Calculated properties

KSr2Nb3O10 in P4/mmm, No. 123
functional: DFT (PBEsol)
remark: doubtful: the cell is unstable against strain in DFT
single-crystal elastic constant C11: 282.4 GPa
single-crystal elastic constant C12: 34.53 GPa
single-crystal elastic constant C13: 47.04 GPa
single-crystal elastic constant C33: 118.1 GPa
single-crystal elastic constant C44: -54.54 GPa

ScNb2Si in P4/mmm, No. 123
functional: HSE06 hybrid DFT
remark: doubtful: the cell is unstable against strain in DFT
single-crystal elastic constant C11: 152.8 GPa
single-crystal elastic constant C12: 197.1 GPa
single-crystal elastic constant C13: 89.23 GPa
single-crystal elastic constant C33: 234.6 GPa
single-crystal elastic constant C44: 68.42 GPa

Ca3Ta2O8 in R-3m, No. 166
functional: SevenNet-0 (machine-learned potential)
remark: doubtful: the cell is unstable against strain in DFT
single-crystal elastic constant C11: 105.6 GPa
single-crystal elastic constant C12: 57.76 GPa
single-crystal elastic constant C13: 73.17 GPa
single-crystal elastic constant C33: 216.5 GPa
single-crystal elastic constant C44: -64.91 GPa

CuRh4Ti5 in P4/mmm, No. 123
functional: PET-OMat-S (machine-learned potential)
remark: doubtful: the cell is unstable against strain in DFT
single-crystal elastic constant C11: 140.3 GPa
single-crystal elastic constant C12: 215.9 GPa
single-crystal elastic constant C13: 152.0 GPa
single-crystal elastic constant C33: 189.1 GPa
single-crystal elastic constant C44: 52.42 GPa

HfNbC in R3m
functional: PET-OMAD-S (machine-learned potential)
single-crystal elastic constant C11: 264.6 GPa
single-crystal elastic constant C12: 109.3 GPa
single-crystal elastic constant C13: 76.57 GPa
single-crystal elastic constant C33: 266.4 GPa
single-crystal elastic constant C44: 3.21 GPa

CsLi2TaS4 in I-42m, No. 121
functional: Hartree-Fock
single-crystal elastic constant C11: 26.98 GPa
single-crystal elastic constant C12: 32.21 GPa
single-crystal elastic constant C13: 12.11 GPa
single-crystal elastic constant C33: 30.01 GPa
single-crystal elastic constant C44: 5.60 GPa
highest Γ-point phonon frequency of the simulation cell: 458.5 cm-1

V8N in Fm-3m, No. 225
functional: MACE-MPA-0 (machine-learned potential)
remark: doubtful: the cell is unstable against strain in DFT
single-crystal elastic constant C11: 19.62 GPa
single-crystal elastic constant C12: 198.1 GPa
single-crystal elastic constant C44: 4.39 GPa

KAuICl in R3m, No. 160
functional: SevenNet-0 (machine-learned potential)
single-crystal elastic constant C11: 6.53 GPa
single-crystal elastic constant C12: 5.53 GPa
single-crystal elastic constant C13: 6.95 GPa
single-crystal elastic constant C33: 15.44 GPa
single-crystal elastic constant C44: -0.14 GPa

K2CdSnS4 in I-4, No. 82
functional: PET-OMat-S+D3(BJ) (machine-learned potential)
remark: doubtful: the cell is unstable against strain in DFT
single-crystal elastic constant C11: 60.54 GPa
single-crystal elastic constant C12: 22.00 GPa
single-crystal elastic constant C13: 18.94 GPa
single-crystal elastic constant C33: 21.75 GPa
single-crystal elastic constant C44: 9.62 GPa

D1a TiCu4
functional: EAM (force field)
single-crystal elastic constant C11: 112.2 GPa
single-crystal elastic constant C12: 55.78 GPa
single-crystal elastic constant C13: 55.99 GPa
single-crystal elastic constant C33: 75.60 GPa
single-crystal elastic constant C44: 41.02 GPa

Rb2Li2OBr2 in I4/mmm, No. 139
functional: DFT (PBEsol)
single-crystal elastic constant C11: 36.12 GPa
single-crystal elastic constant C12: 36.94 GPa
single-crystal elastic constant C13: 3.76 GPa
single-crystal elastic constant C33: 28.84 GPa
single-crystal elastic constant C44: 5.80 GPa

SrCu4Sb2 in R-3m
functional: PET-OMat-S (machine-learned potential)
remark: doubtful: the cell is unstable against strain in DFT
single-crystal elastic constant C11: 115.2 GPa
single-crystal elastic constant C12: 56.32 GPa
single-crystal elastic constant C13: 40.77 GPa
single-crystal elastic constant C33: 98.92 GPa
single-crystal elastic constant C44: -51.60 GPa

Ge2N2O in I4/mmm, No. 139
functional: DFT (PBEsol)
remark: doubtful: the cell is unstable against strain in DFT
single-crystal elastic constant C11: 182.0 GPa
single-crystal elastic constant C12: 250.6 GPa
single-crystal elastic constant C13: 65.14 GPa
single-crystal elastic constant C33: 368.3 GPa
single-crystal elastic constant C44: 44.30 GPa

KBrI2 in P63/mmc
functional: DFT (PBEsol)
single-crystal elastic constant C11: 6.43 GPa
single-crystal elastic constant C12: 6.26 GPa
single-crystal elastic constant C13: 7.21 GPa
single-crystal elastic constant C33: 20.38 GPa
single-crystal elastic constant C44: 0.46 GPa

Sc2AsO in R-3m, No. 166
functional: MACE-MPA-0 (machine-learned potential)
single-crystal elastic constant C11: 89.92 GPa
single-crystal elastic constant C12: 88.60 GPa
single-crystal elastic constant C13: 79.11 GPa
single-crystal elastic constant C33: 155.7 GPa
single-crystal elastic constant C44: 63.17 GPa

Pb3HgSnS5 in R3m, No. 160
functional: PET-OMat-S (machine-learned potential)
remark: doubtful: the cell is unstable against strain in DFT
single-crystal elastic constant C11: -127.2 GPa
single-crystal elastic constant C12: 249.4 GPa
single-crystal elastic constant C13: 43.13 GPa
single-crystal elastic constant C33: 75.65 GPa
single-crystal elastic constant C44: -269.2 GPa

Mo3Rh in P6_3/mmc, No. 194
functional: PET-OMat-S (machine-learned potential)
remark: doubtful: the cell is unstable against strain in DFT
single-crystal elastic constant C11: -2109 GPa
single-crystal elastic constant C12: 2599 GPa
single-crystal elastic constant C13: 178.9 GPa
single-crystal elastic constant C33: 340.7 GPa
single-crystal elastic constant C44: 12.53 GPa

Zn2InGa in P4/mmm
functional: SevenNet-l3i5 (machine-learned potential)
single-crystal elastic constant C11: 40.63 GPa
single-crystal elastic constant C12: 54.95 GPa
single-crystal elastic constant C13: 41.73 GPa
single-crystal elastic constant C33: 59.07 GPa
single-crystal elastic constant C44: -10.94 GPa

CaAgSn3 in I4mm
functional: PET-OMat-S (machine-learned potential)
single-crystal elastic constant C11: 37.95 GPa
single-crystal elastic constant C12: 58.51 GPa
single-crystal elastic constant C13: 40.11 GPa
single-crystal elastic constant C33: 58.28 GPa
single-crystal elastic constant C44: 0.39 GPa

Ca2ScRuO6 in Fm-3m
functional: DFT (PBEsol)
remark: not the ground state; doubtful
single-crystal elastic constant C11: 337.8 GPa
single-crystal elastic constant C12: 80.63 GPa
single-crystal elastic constant C44: -46.99 GPa

LaSc2O4I in P4/mmm, No. 123
functional: DFT (PBEsol)
remark: doubtful: the cell is unstable against strain in DFT
single-crystal elastic constant C11: 197.6 GPa
single-crystal elastic constant C12: 70.26 GPa
single-crystal elastic constant C13: 22.70 GPa
single-crystal elastic constant C33: 92.11 GPa
single-crystal elastic constant C44: -7.28 GPa

WCo2GeSi2 in P4mm, No. 99
functional: DFT (PBEsol)
remark: doubtful: the cell is unstable against strain in DFT
single-crystal elastic constant C11: 206.0 GPa
single-crystal elastic constant C12: 270.9 GPa
single-crystal elastic constant C13: 186.8 GPa
single-crystal elastic constant C33: 283.2 GPa
single-crystal elastic constant C44: 55.22 GPa

LuOsH6 in R-3m, No. 166
functional: MACE-MPA-0 (machine-learned potential)
single-crystal elastic constant C11: 68.06 GPa
single-crystal elastic constant C12: 161.3 GPa
single-crystal elastic constant C13: 51.34 GPa
single-crystal elastic constant C33: 136.9 GPa
single-crystal elastic constant C44: 2.27 GPa

LiRbTe in F-43m, No. 216
functional: WC
remark: doubtful: the cell is unstable against strain in DFT
single-crystal elastic constant C11: 28.22 GPa
single-crystal elastic constant C12: 10.98 GPa
single-crystal elastic constant C44: -14.19 GPa

TaPtCuAl in F-43m, No. 216
functional: MACE-MPA-0 (machine-learned potential)
single-crystal elastic constant C11: 197.8 GPa
single-crystal elastic constant C12: 210.2 GPa
single-crystal elastic constant C44: 79.06 GPa

NiTaF6 in Fm-3m, No. 225
functional: DFT (PBEsol)
remark: doubtful: the cell is unstable against strain in DFT
single-crystal elastic constant C11: 37.41 GPa
single-crystal elastic constant C12: 60.94 GPa
single-crystal elastic constant C44: 4.83 GPa

D022 TaPt3 in I4/mmm, No. 139
functional: EAM (force field)
single-crystal elastic constant C11: 223.3 GPa
single-crystal elastic constant C12: 231.8 GPa
single-crystal elastic constant C13: 175.0 GPa
single-crystal elastic constant C33: 172.2 GPa
single-crystal elastic constant C44: 41.10 GPa

NaLi2SeCl in I4mm, No. 107
functional: PET-OMAD-S (machine-learned potential)
remark: doubtful: the cell is unstable against strain in DFT
single-crystal elastic constant C11: 46.72 GPa
single-crystal elastic constant C12: 2.14 GPa
single-crystal elastic constant C13: 2.01 GPa
single-crystal elastic constant C33: 14.74 GPa
single-crystal elastic constant C44: -6.77 GPa

PbZn3S4 in P-43m, No. 215
functional: MACE-MPA-0+D3(BJ) (machine-learned potential)
remark: doubtful: the cell is unstable against strain in DFT
single-crystal elastic constant C11: 71.95 GPa
single-crystal elastic constant C12: 49.83 GPa
single-crystal elastic constant C44: -20.57 GPa

AuPd4 in I4/mmm, No. 139
functional: DFT-LDA
remark: doubtful: the cell is unstable against strain in DFT
single-crystal elastic constant C11: 211.8 GPa
single-crystal elastic constant C12: 236.3 GPa
single-crystal elastic constant C13: 206.8 GPa
single-crystal elastic constant C33: 258.9 GPa
single-crystal elastic constant C44: 94.63 GPa

Ge5SnS5Te in P3m1
functional: DFT (PBEsol)
remark: doubtful: the cell is unstable against strain in DFT
single-crystal elastic constant C11: 46.80 GPa
single-crystal elastic constant C12: 15.93 GPa
single-crystal elastic constant C13: 23.81 GPa
single-crystal elastic constant C33: 32.76 GPa
single-crystal elastic constant C44: -16.19 GPa

ZnHfPtPd in F-43m
functional: SevenNet-l3i5 (machine-learned potential)
single-crystal elastic constant C11: 149.2 GPa
single-crystal elastic constant C12: 160.8 GPa
single-crystal elastic constant C44: 44.86 GPa